Simulation summary

compound & system & functional & remark & result \\
\hline
N–Ar pair (neutral atoms, isolated) & lowest state found, E_int/V_nn, with V_nn the nuclear repulsion energy & scalar-relativistic r2SCAN & not checked against measurements & screening function (0.1 Å apart) 0.519; screening function (0.125 Å apart) 0.457; screening function (0.15 Å apart) 0.406; screening function (0.2 Å apart) 0.324; screening function (0.25 Å apart) 0.258; screening function (0.3 Å apart) 0.206 \\
H–Te pair (neutral atoms, isolated) & lowest state found, E_int/V_nn, with V_nn the nuclear repulsion energy & scalar-relativistic r2SCAN & not checked against measurements & screening function (0.6 Å apart) 0.0587; screening function (0.7 Å apart) 0.0419; screening function (0.8 Å apart) 0.0291; screening function (0.9 Å apart) 0.0192; screening function (1 Å apart) 0.0115; screening function (1.1 Å apart) 0.00563 \\
an isolated pair of neutral N and Re atoms & lowest electronic state found, the interaction energy over the bare nuclei's repulsion & scalar-relativistic r2SCAN & not checked against measurements & screening function (0.2 Å apart) 0.218; screening function (0.25 Å apart) 0.167; screening function (0.3 Å apart) 0.130; screening function (0.35 Å apart) 0.102; screening function (0.4 Å apart) 0.0803; screening function (0.45 Å apart) 0.0640 \\
an isolated pair of neutral Mo and Sn atoms & lowest electronic state found, the interaction energy over the bare nuclei's repulsion & scalar-relativistic r2SCAN & not checked against measurements & screening function (0.35 Å apart) 0.0962; screening function (0.4 Å apart) 0.0754; screening function (0.45 Å apart) 0.0606; screening function (0.5 Å apart) 0.0499; screening function (0.6 Å apart) 0.0345; screening function (0.7 Å apart) 0.0234 \\
an isolated pair of neutral Ca and V atoms & lowest electronic state found, the interaction energy over the bare nuclei's repulsion & scalar-relativistic r2SCAN & not checked against measurements; r2SCAN's free V atom has a configuration that isn't the lowest in CCSD(T) & screening function (0.8 Å apart) 0.0216; screening function (0.9 Å apart) 0.0154; screening function (1 Å apart) 0.0112; screening function (1.1 Å apart) 0.00797; screening function (1.2 Å apart) 0.00567; screening function (1.3 Å apart) 0.00398 \\
an isolated pair of neutral Sn and Tl atoms & lowest electronic state found, the interaction energy over the bare nuclei's repulsion & scalar-relativistic r2SCAN & not checked against measurements; lacks spin-orbit coupling, which matters here & screening function (1.2 Å apart) 0.00299; screening function (1.3 Å apart) 0.00209; screening function (1.4 Å apart) 0.00146; screening function (1.5 Å apart) 0.00101; screening function (1.6 Å apart) 0.000699; screening function (1.8 Å apart) 0.000316 \\
an isolated pair of neutral Al and Te atoms & lowest electronic state found, the interaction energy over the bare nuclei's repulsion & scalar-relativistic r2SCAN & not checked against measurements & screening function (1.1 Å apart) 0.00854; screening function (1.2 Å apart) 0.00630; screening function (1.3 Å apart) 0.00463; screening function (1.4 Å apart) 0.00334; screening function (1.5 Å apart) 0.00230; screening function (1.6 Å apart) 0.00147 \\
an isolated pair of neutral Sc and Cs atoms & lowest electronic state found, the interaction energy over the bare nuclei's repulsion & scalar-relativistic r2SCAN & not checked against measurements & screening function (1.2 Å apart) 0.00637; screening function (1.3 Å apart) 0.00488; screening function (1.4 Å apart) 0.00373; screening function (1.5 Å apart) 0.00284; screening function (1.6 Å apart) 0.00215; screening function (1.8 Å apart) 0.00120 \\
Be–Au pair (neutral atoms, isolated) & lowest state found, E_int/V_nn, with V_nn the nuclear repulsion energy & scalar-relativistic r2SCAN & not checked against measurements & screening function (1 Å apart) 0.00880; screening function (1.1 Å apart) 0.00585; screening function (1.2 Å apart) 0.00377; screening function (1.3 Å apart) 0.00226; screening function (1.4 Å apart) 0.00116; screening function (1.5 Å apart) 0.000358 \\
Se–La pair (neutral atoms, isolated) & lowest state found, E_int/V_nn, with V_nn the nuclear repulsion energy & scalar-relativistic r2SCAN & not checked against measurements & screening function (0.7 Å apart) 0.0229; screening function (0.8 Å apart) 0.0157; screening function (0.9 Å apart) 0.0111; screening function (1 Å apart) 0.00808 \\
Ne–Sn pair (neutral atoms, isolated) & lowest state found, E_int/V_nn, with V_nn the nuclear repulsion energy & scalar-relativistic r2SCAN & not checked against measurements & screening function (1.1 Å apart) 0.00847; screening function (1.2 Å apart) 0.00578; screening function (1.3 Å apart) 0.00394; screening function (1.4 Å apart) 0.00270; screening function (1.5 Å apart) 0.00186; screening function (1.6 Å apart) 0.00129 \\
H–O pair (neutral atoms, isolated) & lowest state found, E_int/V_nn, with V_nn the nuclear repulsion energy & scalar-relativistic r2SCAN & not checked against measurements & screening function (0.25 Å apart) 0.319; screening function (0.3 Å apart) 0.250; screening function (0.35 Å apart) 0.192; screening function (0.4 Å apart) 0.144; screening function (0.45 Å apart) 0.104; screening function (0.5 Å apart) 0.0713 \\